Computed values

compound & space group & system & method & remark & result \\
\hline
NiAs-type NiSb & - & - & revTPSS & - & shear modulus 55 GPa; E 145 GPa \\
SnTlLiO$_4$ & Pmc2$_1$ & - & hybrid DFT (HSE06) & - & BTE-calculated κ$_{latt}$ in the direction of easiest heat flow at 300 K (DFT-HSE06) 7.78 W/m-K \\
KAlSb4 & Pnma & - & Boltzmann equation in r2SCAN & - & Wigner coherence term as a fraction of the total lattice thermal conductivity at 300 K (r2SCAN, Boltzmann transport) 5.52 %; lattice thermal conductivity anisotropy κ$_{max}$/κ$_{min}$ at 300 K (r2SCAN) 4.43; κ$_{lat}$ along the lowest-conductivity axis (T = 300 K, r²SCAN) 0.66 W/m-K; mean relative phonon linewidth at 300 K (r2SCAN) 1.6 %; average lattice thermal conductivity at 300 K from the Boltzmann transport equation with r2SCAN 1.42 W/m-K \\
In3Te2 & R-3m & - & DFT (r2SCAN) & - & crystallographic density D$_x$ 6.43 g/cm^3; energy relative to the most stable decomposition products 35 meV atom⁻¹; density of states at the Fermi level 0.33 per eV per atom \\
Sn$_3$Se$_4$ & Pbam & temperature: 300 & Boltzmann equation in r2SCAN+rVV10 & without scattering by electrons & r2SCAN direction-averaged lattice thermal conductivity κ$_L$ at 300 K 1.1 W/m-K; r2SCAN BTE phonon thermal conductivity κ$_{ph}$ in the direction of poorest heat conduction at 300 K 0.72 W/m-K; lattice thermal conductivity anisotropy ratio κ$_{max}$/κ$_{min}$ at 300 K (BTE, r2SCAN) 2.48 \\
Pt$_3$La$_4$ & R$\bar{3}$c & - & DFT (r2SCAN) & - & volume 27.9 Å^3/atom \\
chalcopyrite SnBeAs$_2$ & I$\bar{4}$2d & (211) facet & DFT (r2SCAN) & - & specific surface energy 0.88 J/m² \\
ZnSrO$_2$ & Pnma & (102) facet & DFT (r2SCAN) & - & specific surface energy 1.17 J/m² \\